Computed values

r²SCAN with HSE06 band edges run on double perovskite Ba2ScTaO6 [Fm-3m], Ta on Sc's site finished: ZPL position for hole capture by a center of charge +1 = 4.44 eV
r2SCAN run on (100) α'-distrontium silicate surface, outermost layer half a plane of Sr2O2, subsurface Sr, O, 2 O, Si, Si, 2 O, O, Sr and Sr2O2, from the bulk band edges finished: ionization energy = 4.4 eV
r2SCAN run on Ga2AlN3 [Imm2, no. 44], self-trapped hole (remark: no self-trapped carrier was found) finished: E_ST = 0.00 eV
r2SCAN run on (0001) SrAgAs surface [P63/mmc, no. 194], outermost layer half a plane of Sr, subsurface AgAs (remark: The ionisation energy lies outside the usual range, so it may be wrong) finished: work function = 1.5 eV